| compound | functional | remark | result |
|---|---|---|---|
| CH3NC(CH3)NCH2/NiSi(111) with mixed Ni/Si termination | rev-vdW-DF2 | - | shortest bond from adsorbate C to surface Si 2.00 Å; shortest bond from adsorbate N to surface Si 1.82 Å; longest C-N bond length within the adsorbate 1.48 Å; C-C bond length within the adsorbate 1.50 Å |
| CHCHCCHCH/CoSi2(110) with mixed Co/Si termination | rev-vdW-DF2 | - | shortest bond from adsorbate C to surface Si 1.87 Å; shortest bond from adsorbate C to surface Co 2.08 Å; longest C-H bond length within the adsorbate 1.10 Å; longest C-C bond length within the adsorbate 1.44 Å |
| SiCl3CH2CHCH2* on Si-terminated PtSi(011) (setting with b < a < c) | rev-vdW-DF2 | - | shortest bond from adsorbate C to surface Si 1.94 Å; longest C-C bond length within the adsorbate 1.57 Å; C-Si bond length within the adsorbate 1.86 Å; longest Si-Cl bond length within the adsorbate 2.06 Å |
| CH2CHCHCH adsorbed on Si-terminated C54-TiSi2(111) | rev-vdW-DF2 | the surface itself rearranges | shortest bond from adsorbate C to surface Si 1.89 Å; shortest bond from adsorbate C to surface Ti 2.33 Å; longest C-H bond length within the adsorbate 1.11 Å; longest C-C bond length within the adsorbate 1.53 Å |